Within r2SCAN, the (211) surface of Sc2AlSi2 (space group P4/mbm) is found to have a work function of 4.13 eV. Within derived from HSE06, and from the study of self-trapping (r²SCAN+rVV10, with the carrier's self-interaction removed), with any spin-orbit correction, cubic barium tin oxide (space group Pm-3m) is found to have a calculated conduction band minimum relative to the small hole polaron level, with any spin-orbit correction to Eg of 1.69 eV.